compound & symmetry & expt. & method & bulk modulus [GPa] \\
\hline
Cd₃TeSe₂ & P3m1, no. 156 & - & r²SCAN+rVV10 & 49 \\
Cd₅Hg₅Te₂S₈ & I4̄, no. 82 & - & r²SCAN+rVV10 & 54 \\
MoNi₂O₆ & P4₂/mnm, no. 136 & - & r²SCAN+U & 190 \\
Ta₃C₂ & R3m, no. 160 & - & r²SCAN & 285 \\
PbInHf₃B₄ & P3m1, no. 156 & - & r²SCAN & 129 \\
In₂CuSr₅ & Ima2, no. 46 & - & r²SCAN & 25 \\
SnCd₁₀Mg₄Te₁₆ & I4̄2m, no. 121 & - & r²SCAN+rVV10 & 34 \\
Co₃NaO₆ & C2/m, no. 12 & - & r²SCAN+U+rVV10 & 80 \\
Al₄Au₄Sr₃ & I4̄3m, no. 217 & - & r²SCAN & 69 \\
AlSc₄N₃ & P6₃/mmc, no. 194 & - & r²SCAN & 147 \\
YGeTe & P3̄m1, no. 164 & - & r²SCAN+D4 & 30 \\
Zn₂Pd₈Se & P4/mmm, no. 123 & - & r²SCAN & 158 \\
CdNaKTe₂ & Cmc2₁, no. 36 & - & r²SCAN+rVV10 & 22 \\
Zn2Be4SeS5 & Cm & - & r²SCAN+rVV10 & 90 \\
Zn4In8Se15S & P1 & - & r²SCAN & 35 \\
Ba2U2O7 & Fd-3m & - & r²SCAN & 118 \\
Bi₃RuMg₄Na₄ & P1̄, no. 2 & - & r²SCAN & 26 \\
CsLiMoO4 & F-43m & - & r²SCAN+rVV10 & 39 \\
Cr₂Mo & Fd3̄m, no. 227 & - & r²SCAN & 273 \\
Ti10N13 & C2/m & - & r²SCAN & 226 \\
In₂Ca₅Sb₆ & Pbam, no. 55 & bulk modulus = 38.2 GPa (speed of sound) & r²SCAN+rVV10 & 41 \\
Ir₃RuY₂ & R3̄m, no. 166 & - & r²SCAN & 202 \\
Ni12GeSb3 & P4/mmm & - & r²SCAN & 194 \\
CrNb₃₁Ge₁₅B & Cm, no. 8 & - & r²SCAN & 190 \\